Calculated properties

- MnFePt2Ni4 (No. 12), +2.25% uniaxial strain along [001], other dimensions held: PBE net magnetic moment 1.23 μB/atom